Calculated properties

| Compound | Space group | Case | Theory | Remark | Result |
|---|---|---|---|---|---|
| argutite (germanium(IV) oxide) | - | silicon substitutional on germanium neighboring an aluminum substitutional on germanium, charge 0, spin 1/2, about Cs symmetry, nucleus: O with 2 Ge at 1.85 to 1.87 Å and 1 Al at 1.91 Å, 2.7 Å from the atom with the most spin, mean of 2 alike | HSE06 | - | a_iso(¹⁷O) -4.50 MHz; A_dip(¹⁷O) (A∥ = A_iso + 2A_dip) -4.75 MHz; C_Q(¹⁷O) 6.88 MHz; asymmetry parameter η 0.35; integrated spin magnetization in the atom's Voronoi volume 0.025 electrons; atomic s spin population ρ_s (PAW sphere) 0.001 electrons |
| monoclinic ZrO2 | P21/c | C on O's site next to Si on Zr's site, charge +1, spin 1/2, on the O site with 4 Zr at a mean 2.21 Å, about C1 symmetry, nucleus: O with 1 C at 1.43 Å and 3 Zr at 2.14 to 2.41 Å, 1.43 Å from the atom with the most spin | HSE06 | this charge is never the stable one | a_iso(¹⁷O) -14.1 MHz; A_dip(¹⁷O) (A∥ = A_iso + 2A_dip) -19.7 MHz; C_Q(¹⁷O) -7.14 MHz; asymmetry parameter η 0.36; integrated spin magnetization in the atom's Voronoi volume 0.111 electrons; atomic s spin population ρ_s (PAW sphere) 0.002 electrons |
| wurtzite ZnO | P63mc | interstitial N, charge 0, spin 1/2, about Cs symmetry, nucleus: O with 4 Zn at 1.96 to 1.97 Å, 3.21 Å from the atom with the most spin, mean of 2 alike | PBEsol on HSE06 geometries | - | a_iso(¹⁷O) -2.66 MHz; A_dip(¹⁷O) (A∥ = A_iso + 2A_dip) -1.13 MHz; integrated spin magnetization in the atom's Voronoi volume 0.005 electrons |
| corundum (aluminum(III) oxide) | - | nitrogen substitutional on oxygen neighboring a hafnium substitutional on aluminum, charge -1, spin 1/2, about C1 symmetry, nucleus: O with 3 Al at 1.81 to 1.94 Å and 1 Hf at 2.07 Å, 2.07 Å from the atom with the most spin | r²SCAN on HSE06 geometries | in a test radical the isotropic part was over 25% off the all-electron value | a_iso(¹⁷O) -3.66 MHz; A_dip(¹⁷O) (A∥ = A_iso + 2A_dip) -6.74 MHz |
| anatase titanium(IV) oxide | I4₁/amd | vanadium substitutional on titanium, charge -1, spin 1, about C2v symmetry, nucleus: O with 2 Ti at 1.85 to 1.93 Å and 1 V at 2.01 Å, 2.01 Å from the atom with the most spin, mean of 2 alike | PBEsol on HSE06 geometries | - | a_iso(¹⁷O) 1.33 MHz; A_dip(¹⁷O) (A∥ = A_iso + 2A_dip) -1.50 MHz; C_Q(¹⁷O) -1.24 MHz; integrated spin magnetization in the atom's Voronoi volume 0.024 electrons |
| monoclinic gallium sesquioxide | - | iron substitutional on gallium neighboring an aluminum substitutional on gallium, charge +1, spin 2, on the Ga site with 6 O at a mean 2.00 Å and the Ga site with 6 O at a mean 2.00 Å, about C1 symmetry, nucleus: O with 2 Ga at 1.84 to 1.94 Å and 1 Fe at 1.97 Å, 1.97 Å from the atom with the most spin | r²SCAN on HSE06 geometries | the ground state is unsure; in a test radical the isotropic part was over 25% off the all-electron value | a_iso(¹⁷O) -23.4 MHz; A_dip(¹⁷O) (A∥ = A_iso + 2A_dip) -4.04 MHz |
| ferroelectric orthorhombic hafnium(IV) oxide | - | magnesium substitutional on hafnium neighboring a lanthanum substitutional on hafnium, charge 0, spin 1/2, about C1 symmetry, nucleus: O with 3 Hf at 2.05 to 2.24 Å, 2.48 Å from the atom with the most spin | HSE06 | the electron may be partly the host's own | a_iso(¹⁷O) -23.7 MHz; A_dip(¹⁷O) (A∥ = A_iso + 2A_dip) -19.7 MHz; C_Q(¹⁷O) 2.20 MHz; asymmetry parameter η 0.84; integrated spin magnetization in the atom's Voronoi volume 0.114 electrons; atomic s spin population ρ_s (PAW sphere) 0.004 electrons |
| cubic magnesium monoxide | Fm-3m | tin substitutional on magnesium, charge +1, spin 1/2, about Oh symmetry, nucleus: O with 5 Mg at 2.07 to 2.16 Å and 1 Sn at 2.18 Å, 2.18 Å from the atom with the most spin, mean of 6 alike | DD-PBE0 on HSE06 geometries | this charge is never the stable one | a_iso(¹⁷O) -122 MHz; A_dip(¹⁷O) (A∥ = A_iso + 2A_dip) -14.7 MHz; C_Q(¹⁷O) -1.58 MHz; integrated spin magnetization in the atom's Voronoi volume 0.093 electrons |
| HfZrO4 | Pc | Al on Hf's site next to Ti on Hf's site, polar orthorhombic phase, Hf and Zr in alternate (001) planes, charge -2, spin 1/2, about C1 symmetry, nucleus: O with 1 Ti at 1.98 Å and 2 Zr at 2.04 to 2.16 Å, 1.98 Å from the atom with the most spin | DD-PBE0 on HSE06 geometries | - | a_iso(¹⁷O) 3.56 MHz; A_dip(¹⁷O) (A∥ = A_iso + 2A_dip) -0.68 MHz; C_Q(¹⁷O) 1.49 MHz; integrated spin magnetization in the atom's Voronoi volume -0.002 electrons |
| α-quartz SiO2 | P3221 | N on O's site next to S on O's site, charge 0, spin 1/2, about C1 symmetry, nucleus: O with 2 Si at 1.61 to 1.62 Å, 2.62 Å from the atom with the most spin | r²SCAN on HSE06 geometries | in a test radical the isotropic part was over 25% off the all-electron value | a_iso(¹⁷O) -4.74 MHz; A_dip(¹⁷O) (A∥ = A_iso + 2A_dip) -7.71 MHz |
| sinoite (disilicon dinitride oxide) | - | oxygen antisite on the nitrogen site neighboring a carbon substitutional on nitrogen, charge +1, spin 1/2, about C1 symmetry, nucleus: O with 2 Si at 1.61 to 1.63 Å, 2.76 Å from the atom with the most spin | HSE06 | - | a_iso(¹⁷O) -17.9 MHz; A_dip(¹⁷O) (A∥ = A_iso + 2A_dip) -3.27 MHz; C_Q(¹⁷O) -5.18 MHz; asymmetry parameter η 0.13; integrated spin magnetization in the atom's Voronoi volume 0.021 electrons; atomic s spin population ρ_s (PAW sphere) 0.002 electrons |
| HfSiO4 | I41/amd | Y on Hf's site next to Y on Hf's site, charge 0, spin 1, about C2h symmetry, nucleus: O with 1 Si at 1.59 Å, 1 Hf at 2.10 Å and 1 Y at 2.36 Å, 2.49 Å from the atom with the most spin, mean of 2 alike | DD-PBE0 on HSE06 geometries | - | a_iso(¹⁷O) -0.12 MHz; A_dip(¹⁷O) (A∥ = A_iso + 2A_dip) -1.89 MHz; C_Q(¹⁷O) -3.16 MHz; integrated spin magnetization in the atom's Voronoi volume 0.021 electrons |
| hexagonal La2O3 | P-3m1 | Zr on La's site next to a vacancy of O, charge +2, spin 1/2, on the O site with 4 La at a mean 2.39 Å, about C3v symmetry, nucleus: O with 1 Zr at 2.14 Å and 3 La at 2.40 to 2.49 Å, 2.4 Å from the atom with the most spin, mean of 3 alike | DD-PBE0 on HSE06 geometries | - | a_iso(¹⁷O) -4.17 MHz; A_dip(¹⁷O) (A∥ = A_iso + 2A_dip) -1.35 MHz; C_Q(¹⁷O) -0.75 MHz; integrated spin magnetization in the atom's Voronoi volume 0.042 electrons |
| tetragonal SrTiO3 | I4/mcm | Os on Ti's site, charge +3, spin 1/2, about C1 symmetry, nucleus: O with 1 Os at 1.87 Å, 1 Ti at 2.16 Å and 2 Sr at 2.81 to 2.82 Å, 1.87 Å from the atom with the most spin, mean of 2 alike | PBEsol on HSE06 geometries | some of the distortion may be the host's own | a_iso(¹⁷O) -1.67 MHz; A_dip(¹⁷O) (A∥ = A_iso + 2A_dip) -15.3 MHz; integrated spin magnetization in the atom's Voronoi volume 0.106 electrons |
| cubic yttrium sesquioxide | - | aluminum substitutional on yttrium, charge +2, spin 1, on the Y site with 6 O at a mean 2.28 Å, about C2 symmetry, nucleus: O with 4 Y at 2.22 to 2.38 Å, 2.74 Å from the atom with the most spin, mean of 2 alike | DD-PBE0 on HSE06 geometries | - | a_iso(¹⁷O) -7.34 MHz; A_dip(¹⁷O) (A∥ = A_iso + 2A_dip) -6.14 MHz; integrated spin magnetization in the atom's Voronoi volume 0.069 electrons |